Calculated properties

AlBN2 (Pmc21), +1% biaxial strain in the (001) plane, other dimensions held
functional: mTASK
computed band gap: 5.72 eV

ordered Ga0.75Al0.25As0.25Sb0.75 (No. 8), using the Ga3AlPSb3 cell parameters
functional: MACE-MPA-0 (machine-learned potential)
lowest optical phonon at the zone centre (negative if imaginary): 47.09 cm⁻¹

Hf2ZrTaN4 (No. 156)
functional: RPA@r2SCAN
formation energy: -1.60 eV/atom

ZrTiSi (No. 139)
functional: MACE-MPA-0 (machine-learned potential)
bulk modulus: 132 GPa

WRu3Al2 (P4/mmm), -2% biaxial strain in the (100) plane
functional: DFT-PBEsol
remark: without LO-TO splitting
highest zone-center phonon frequency: 380 cm-1

In2SeBr4 (No. 139)
functional: DFT-PBEsol
elastic constant C13: 10.77 GPa
elastic constant C33: 22.15 GPa
elastic constant C44: 6.37 GPa
Poisson's ratio (Hill average): 0.303
longitudinal speed of sound in a polycrystal: 2.340 km/s
transverse speed of sound in a polycrystal: 1.244 km/s

CaMg2H6 (No. 123), +2.4% biaxial strain in (110), no Poisson relaxation
functional: r2SCAN+D3(BJ)-ATM
lowest optical phonon at the zone centre (negative if imaginary): 125.0 cm⁻¹
mean electronic relative permittivity: 3.519
long-wavelength refractive index (mean over directions): 1.876

Rh3PtGa2 (No. 10)
functional: MACE-MPA-0 (machine-learned potential)
volume: 14.4 Å³/atom

Sr2AlTaO6 (strontium aluminum tantalate) (No. 87)
functional: DFT-HSE06
mean electron effective mass: 0.78 m_e

Ba2Pd3P (Pmm2)
functional: DFT-PBEsol
bulk modulus: 66 GPa

Al4NP2As (Pmm2)
functional: B3LYP
computed smallest direct gap: 2.149 eV

ordered In0.25Ga0.75P0.5As0.5 (No. 156), pressurized to 4 GPa
functional: DFT-PBEsol
lowest optical phonon at the zone centre (negative if imaginary): 41.58 cm⁻¹